1. bare Mo(110) versus amorphous Si3N4 with 4.3 NH2 and 4.3 NH per nm², initial uptake of bis(acetylacetonato)dioxomolybdenum after the inhibitor acetylacetone (enol) (100 Pa; a full layer wherever it stays), at 10 Pa precursor: transition-state theory on optB88-vdW//r²SCAN+rVV10 (no better than guessing on published processes) (remark: r2SCAN+rVV10 missed its lab check on sticking probabilities; first steps on ideal surfaces, not a film's selectivity; one patch of a glass that a learned potential made; the limits are for a further step that takes 1 s or no time; the slab has a lower form; this approach missed its lab check on selectivity; uptake on Mo(110) is rough; uptake on Si3N4 may be too low) lower bound on the base-10 logarithm of the uptake rate on Mo(110) relative to Si3N4 at 150 °C -16.3, lower bound on the base-10 logarithm of the uptake rate on Mo(110) relative to Si3N4 at 250 °C 22.5, lower bound on the base-10 logarithm of the uptake rate on Mo(110) relative to Si3N4 at 350 °C 16.8, upper bound for the uptake rate on Mo(110) relative to that on Si3N4, as log10, at 150 °C 37.6, upper bound for the uptake rate on Mo(110) relative to that on Si3N4, as log10, at 250 °C 30.5, upper bound for the uptake rate on Mo(110) relative to that on Si3N4, as log10, at 350 °C 25.7